Computed values

Ca2TiRuO6 [I4/m], constrained to the Sr2TiRuO6 lattice by r²SCAN -> DOS at the Fermi level 0.263 states/eV per atom, spin polarization P close to the Fermi level -100 %, maximum atom-resolved spin moment 1.151 μ_B
CuCoPtNi [Pmmm], -0.75% (100) biaxial strain by LDA -> DOS at the Fermi level 1.383 states/eV per atom, ⟨v_F⟩ 2.603 10⁵ m/s, spin polarization P close to the Fermi level -59.15 %, maximum atom-resolved spin moment 1.600 μ_B, E(ε) − E(0) 0.994 meV per atom, mean in-plane stress (negative in compression) -1.980 GPa
gallium antimonide (GaSb) [I4mm], at a pressure of 1.5 GPa by rVV10 -> DOS at the Fermi level 0.574 states/eV per atom, ⟨v_F⟩ 8.027 10⁵ m/s
Al [Fm-3m] by rVV10 -> DOS at the Fermi level 0.396 states/eV per atom, ⟨v_F⟩ 15.16 10⁵ m/s, Hill-averaged shear modulus G_H 33.84 GPa, polycrystalline Young's modulus (Hill) 88.83 GPa, C11 115.4 GPa, C12 60.85 GPa [experiment: shear modulus = 26 GPa (typical value), Young's modulus = 70 GPa (thin rod), C11 = 112 GPa (single crystal, 293 K), C12 = 62.6 GPa (single crystal, 293 K, ultrasonic)]